{"formula": "trigonal CuScSe₂", "sg": "P3m1", "xc": "QSGW", "QSGW direct band gap [eV]": 2.57}
{"formula": "TlPd2Se3", "sg": "R-3m", "xc": "r²SCAN+rVV10", "E_form [eV/atom]": -0.4}
{"formula": "tetragonal BaY₂In₃(001) surface", "sg": "P4/mmm", "case": "another cut", "xc": "PBE", "E_surf [J/m2]": 0.7}
{"formula": "germanium containing 10^20.63 gallium atoms per cm³ and grown at 900 °C", "xc": "r²SCAN", "remark": "in holes, at the solubility limit", "log₁₀(doping limit/cm⁻³)": 20.94}
{"formula": "monoclinic SnSi₂O₆", "sg": "C2", "xc": "r2SCAN", "E_form [eV/atom]": -2.5}
{"formula": "rhombohedral Co₂NiCu", "sg": "R-3m", "xc": "r2SCAN", "E_form [eV/atom]": 0.0}
{"formula": "Zn2GaSe3Br", "sg": "P1", "xc": "derived from HSE06, and from the study of doping limits (r²SCAN+rVV10, against HSE06's band edges)", "doping-limit window width [eV]": 1.01}
{"formula": "PrFeSi", "sg": "P4/nmm", "xc": "r2SCAN", "remark": "4f moments left out", "highest magnetic moment on any atom [μ_B]": 2.44, "net magnetization [T]": 0.00, "Fermi-level spin polarization magnitude [%]": 0.0, "energy of the lowest non-ferromagnetic order relative to the ferromagnetic state [meV per magnetic atom]": -183}
{"formula": "zircon-type ScPO₄", "xc": "r2SCAN", "hole self-trapping energy [eV]": 0.40, "STH level depth [eV]": 1.36}
{"formula": "monoclinic La₂CdSe₄(010) surface", "sg": "P2/c", "xc": "r²SCAN+rVV10", "ionization energy [eV]": 6.6}
{"formula": "MgNiSb2F16", "sg": "P-1", "xc": "HSE06", "calculated smallest valence-to-conduction band separation at the same k-point [eV]": 3.15}
{"formula": "tetragonal ThPd₂", "sg": "I4/mmm", "xc": "r2SCAN", "E_form [eV/atom]": -0.8}